cubic YPtSb (yttrium platinum antimonide) (F-43m, No. 216) | r2SCAN | crystal density: 9.44 g/cm3 | energy relative to competing phases: -173 meV/atom | cohesive energy Ec: 5.47 eV per atom
stoiberite (Cu5V2O10) | r2SCAN+U | crystal density: 4.88 g/cm3 | energy relative to competing phases: 9 meV/atom [lab value: density 4.96 g/cm³ (stoiberite, calculated from X-ray cell)]
B2 W0.5Mo0.5 (Pm-3m, No. 221) | r2SCAN | crystal density: 14.74 g/cm3 | energy relative to competing phases: -6 meV/atom | cohesive energy Ec: 6.81 eV per atom | total DOS at the Fermi energy: 0.45 per eV per atom
trigonal Ag4Pd4Au2Po4Te7 (P-3m1, No. 164) | r2SCAN+rVV10 | crystal density: 9.58 g/cm3 | energy relative to competing phases: 126 meV/atom | cohesive energy Ec: 3.20 eV per atom | total DOS at the Fermi energy: 0.46 per eV per atom
monoclinic ZrTe3 (zirconium tritelluride) (P21/m, No. 11) | r2SCAN+rVV10 | crystal density: 6.67 g/cm3 | energy relative to competing phases: -16 meV/atom | cohesive energy Ec: 4.20 eV per atom | total DOS at the Fermi energy: 0.30 per eV per atom [lab value: density 6970 kg/m³, or 6.97 g/cm³]
ZrSiSe (P4/nmm) | r2SCAN+rVV10 | crystal density: 5.94 g/cm3 | energy relative to competing phases: -110 meV/atom | cohesive energy Ec: 5.74 eV per atom | total DOS at the Fermi energy: 0.10 per eV per atom [lab value: density 5.98 g/cm³ (tetragonal, X-ray density)]
orthorhombic BaGe2O5 (barium digermanate) (Cmce, No. 64) | r2SCAN | crystal density: 6.13 g/cm3 | energy relative to competing phases: 29 meV/atom | cohesive energy Ec: 5.24 eV per atom
orthorhombic InGa2N3 (Cmc21, No. 36) | r2SCAN | crystal density: 6.48 g/cm3 | energy relative to competing phases: 12 meV/atom | cohesive energy Ec: 4.18 eV per atom